## gaseous CoCl3, name: cobalt trichloride
G0W0@ωB97X-D3(BJ)//ωB97X-D3(BJ) results
remark: not checked against measurements
binding energy of occupied level 7 (counted from the highest, with levels of like energy grouped): 12.7 eV
binding energy of occupied level 8 (counted from the highest, with levels of like energy grouped): 13.0 eV
binding energy of occupied level 9 (counted from the highest, with levels of like energy grouped): 13.5 eV
binding energy of occupied level 10 (counted from the highest, with levels of like energy grouped): 13.7 eV
binding energy of occupied level 11 (counted from the highest, with levels of like energy grouped): 14.2 eV
binding energy of occupied level 12 (counted from the highest, with levels of like energy grouped): 14.5 eV

## gaseous V(O)Me2, name: dimethyloxovanadium
G0W0@ωB97X-D3(BJ)//ωB97X-D3(BJ) results
remark: not checked against measurements
binding energy of occupied level 7 (counted from the highest, with levels of like energy grouped): 13.9 eV
binding energy of occupied level 8 (counted from the highest, with levels of like energy grouped): 14.1 eV
binding energy of occupied level 9 (counted from the highest, with levels of like energy grouped): 21.7 eV
binding energy of occupied level 10 (counted from the highest, with levels of like energy grouped): 27.6 eV